Simulation summary

formula, space group, case, theory, result
Hg2PdRb2Cl8, C2/m, "neutral Pd-on-Hg antisite defect, 26-atom simulation cell, with respect to the elemental phases", r²SCAN+D3(BJ), E_f 0.9 eV
Ga5P3As2, Imm2, "(100) surface, 3.9 Å film", DFT-HSE06, mean nearest-neighbour (NN) spacing 2.317 Å; film thickness measured between the outermost atomic centers 2.594 Å; smallest interatomic separation 2.286 Å
(001)-oriented NiPd2 surface, Immm, 12.2-Å-thick slab, DFT-PBEsol, density of states N(E) averaged over approximately EF ± 0.2 eV 1.688 states/eV per atom; DOS spin polarization near EF -73.99 %; maximum local spin moment 0.943 Bohr magnetons
(101)-oriented hafnium diantimonide surface, I4/mcm, 6.8-Å-thick slab, r²SCAN+SOC, calculated bandgap 0.0 eV
Sn2CdTe3, I4/mmm, "Bi dopant on a Sn site, 1 out of 10", DFT-PBEsol, density of states N(E) averaged over approximately EF ± 0.4 eV 0.222 states/eV per atom
InCo3Sc2, P63/mmc, -, DFT-PBEsol, average volume per atom 15 A^3/atom
BiPd3Ca, Imma, "neutral Bi-on-Ca antisite defect, 30-atom simulation cell, with respect to the elemental phases", r²SCAN+SOC, E_f 1.8 eV
AlIn2BSb4, P1, "neutral B vacancy, supercell of 32 atoms", DFT-HSE06, density of states N(E) averaged over approximately EF ± 0.4 eV 0.135 states/eV per atom
ScOsGe, P-62m, "As substituting for Ge (next to 6 Os and 3 Sc), 1 in 9", DFT-PBEsol, density of states N(E) averaged over approximately EF ± 0.4 eV 0.341 states/eV per atom
Al16Ir2Ti3Hf, I4mm, -, DFT-HSE06, formation energy per atom -0.5 eV per atom
diiron boride, I4/mcm, "Ga dopant on a B site, 25% Ga doping", PBEsol+DMFT, maximum dynamically screened moment of a d shell in the paramagnetic state 1.084 Bohr magnetons; largest instantaneous d-electron local moment 2.025 Bohr magnetons
UBaSi2O8, Cmcm, "Ga dopant on a Si site, 1 out of 4", DFT-PBEsol, energy of substitution 5.5 eV
(11-20)-oriented AlCuRu4Mo2 surface, R-3m, 8.5-Å-thick slab, DFT-r2SCAN, E_surf 2.7 J/m2
(11-20)-oriented AuPt2Fe surface, R-3m, 5.5-Å-thick slab, DFT-HSE06, density of states N(E) averaged over approximately EF ± 0.2 eV 0.255 states/eV per atom; DOS spin polarization near EF -26.14 %; maximum local spin moment 3.492 Bohr magnetons
Al4GaIn2P7, Cm, "neutral Ga-on-Al antisite defect (site 3 of 4), supercell of 28 atoms", DFT-PBEsol, mean radial shift ⟨Δr⟩ of the defect's first neighbours (negative if inward) -0.003 Å; maximum change in position of a host atom 0.006 Å
HgCd5Se4Te2, Cm, -, DFT-HSE06, calculated widest gap in the density of states around EF 0.943 eV; calculated energy separation between the highest filled and lowest empty states 0.943 eV